crystal; symmetry; case; method; D(E) averaged from about 0.2 eV below to about 0.2 eV above EF [states/eV per atom]
Ti2TaMo3; P3m1; (11-20) surface, 4.5 Å film; HSEsol; 1.223